Compound  Symmetry  Method  Compression modulus [GPa]
TaMnFeGe  F-43m  r²SCAN  253